First-principles data

Q: What does r²SCAN give for the (001) surface of Ru6 Ta1 Ti5 (space group #71) (6.5 Å film)?
A: The mean distance to the nearest neighbour is 2.619 Å, the distance between the film's outermost nuclei is 4.422 Å and the shortest distance between two atoms is 2.567 Å.

Task: estimate the r²SCAN result for the (10-10) surface of Hf2 In1 Ni4 Zn1 (space group #164) (3.6 Å film).
Answer: mean distance to the nearest neighbour 2.407 Å, distance between the film's outermost nuclei 2.423 Å and shortest distance between two atoms 2.363 Å

Q: What does r²SCAN give for the (100) surface of Hf2 Mg1 Ni2 (space group #127) (14.4 Å film)?
A: The mean distance to the nearest neighbour is 2.609 Å, the distance between the film's outermost nuclei is 12.95 Å and the shortest distance between two atoms is 2.500 Å.

Q: What does GGA-PBEsol give for the (110) surface of Cr5 Ir1 (space group #123) (6.0 Å film) (remark: doubtful)?
A: The mean distance to the nearest neighbour is 2.417 Å, the distance between the film's outermost nuclei is 3.985 Å and the shortest distance between two atoms is 2.363 Å.

Q: What does r²SCAN give for the (110) surface of VW2Cr3 (space group P4/mmm) (8.4 Å film)?
A: The mean distance to the nearest neighbour is 2.496 Å, the distance between the film's outermost nuclei is 6.266 Å and the shortest distance between two atoms is 2.454 Å.

Q: What does r²SCAN give for the (110) surface of TiNi4 (space group I4/m) (4.0 Å film)?
A: The mean distance to the nearest neighbour is 2.387 Å, the distance between the film's outermost nuclei is 2.964 Å and the shortest distance between two atoms is 2.368 Å.

Task: estimate the HSE result for the (001) surface of NaScGe2O6 (space group C2/c) (5.3 Å film).
Answer: mean distance to the nearest neighbour 1.794 Å, distance between the film's outermost nuclei 5.196 Å and shortest distance between two atoms 1.669 Å

Task: estimate the GGA-PBEsol result for the (10-11) surface of Ag2 Pd3 Y3 (space group #193) (6.6 Å film).
Answer: mean distance to the nearest neighbour 2.736 Å, distance between the film's outermost nuclei 6.258 Å and shortest distance between two atoms 2.653 Å